Crystal & Symmetry & Method & C$_{abs}$/V of a small sphere in water (400–700 nm) [μm²/μm³] & C$_{abs}$/V of a small sphere in water (700–1350 nm) [μm²/μm³] \\
\hline
MgAg$_3$Zn$_4$ & Immm & DFT-r2SCAN & 12 & 2.4 \\
Sr$_3$Ac$_2$N$_4$ & C2/m & DFT-r2SCAN & 13 & 5.9 \\
CaPt$_2$Al$_5$ & Immm & DFT-r2SCAN & 16 & 4.8 \\
Ba$_3$Ag$_2$Sn$_7$ & Cmmm & DFT-r2SCAN & 20 & 4.8 \\
MoIrPt$_2$ & Pmm2 & DFT-r2SCAN & 6.8 & 2.7 \\
La$_3$Pt$_4$Ga$_4$ & Immm & DFT-r2SCAN & 16 & 5.4 \\
BaCaMgAu2 & I-4m2 & DFT-r2SCAN & 46 & 6.2 \\
Ti$_2$RhPtCu$_2$Al$_2$ & P-4m2 & DFT-r2SCAN & 14 & 3.1 \\